1. bare Ta(110) facet, reaction Cl* + SiH3* → SiH3Cl (ligand's removal by a reducing agent's fragment; following SiH3Cl → SiH3* + Cl*; the grafted Si is bonded to four Ta of the surface), 1.23 nm² surface cell: RPBE//r2SCAN+rVV10 (remark: not checked against measurements) energy change of reaction, final state = separated products 2.73 eV
2. hydroxylated bixbyite In2O3(111) (3.4 bridging OH nm⁻²), reaction O-InMe2* + O → O-InOMe* + Me (ligand's substitution by a radical; following O-H* + InMe3 → O-InMe2* + CH4; the grafted In is bonded to one O and one OH of the surface), 1.78 nm² surface cell: ωB97M-V//r2SCAN+rVV10 (remark: not checked against measurements) reaction energy from separated reactants to separated products -0.30 eV, reaction energy excluding product desorption (separated reactants to adsorbed products) -0.59 eV, desorption energy of the gas-phase product 0.29 eV
3. elementary step N2_ads → 2 N_ads at the Al-terminated Ni2Al3(10-11) surface: RPBE//rev-vdW-DF2 (remark: not checked against measurements) energy of reaction with all species adsorbed separately -2.92 eV
4. Ir–F bond scission in IrF* to give Ir* and F* on B-modified Ir(111) (23.3 B adatoms per nm²), surface cell area 1.03 nm²: rev-vdW-DF2 (remark: this method puts whole depositions too far uphill; the surface itself rearranges; the search may have missed a lower arrangement of the layer) energy of reaction with all species adsorbed separately -1.04 eV